First-principles data

* W3Ir (Pm-3n): DFT-LDA lowest optical-branch frequency at the BZ center (negative for an imaginary mode) 85.80 cm⁻¹